{"formula": "monoclinic Bi₄Se₃S₅", "sg": "Cm", "xc": "r²SCAN+rVV10", "remark": "doubtful: it includes the strain energy of another functional's geometry", "ΔH_mix relative to BiSe₂ (C2/m) and BiS₂ (C2/m) [meV per atom]": 10.82}
{"formula": "Bi2SeS3", "sg": "Cm", "xc": "HSE06+D3", "ΔH_mix relative to BiSe₂ (C2/m) and BiS₂ (C2/m) [meV per atom]": 5.772}